DFT results

orthorhombic ScSI (Pmmn, #59) | r2SCAN+rVV10 | formation energy per atom -1.88 eV/atom
monoclinic SnClF (P2₁/m, #11) | r2SCAN+rVV10 | formation energy per atom -1.83 eV/atom
trigonal Rb₃BrF (P3m1, #156) | rev-vdW-DF2 | formation energy per atom -1.76 eV/atom
monoclinic ZrVO₇P (C2/m, #12) | r2SCAN | formation energy per atom -2.87 eV/atom
rhombohedral CoRe₃Hf₂ (R-3m, #166) | r2SCAN | formation energy per atom -0.38 eV/atom
rhombohedral Pd₂MgCaH₆ (R32, #155) | PBEsol | formation energy per atom -0.41 eV/atom
NaTlCl4 (I-42m) | r2SCAN+rVV10 | formation energy per atom -1.28 eV/atom
Na4SnSb3 (Pmm2) | r2SCAN+rVV10 | formation energy per atom -0.39 eV/atom
orthorhombic CsCN₃H₄ (Pnma, #62) | r2SCAN | formation energy per atom -0.37 eV/atom
tetragonal ZnKSb (P4/nmm, #129) | HSE06 | formation energy per atom -0.44 eV/atom
orthorhombic Bi₂SnCs₂ (Ibam, #72) | r2SCAN+rVV10 | formation energy per atom -0.44 eV/atom
rhombohedral Sn₂P₂S₆ (R-3, #148) | r2SCAN+rVV10 | formation energy per atom -0.36 eV/atom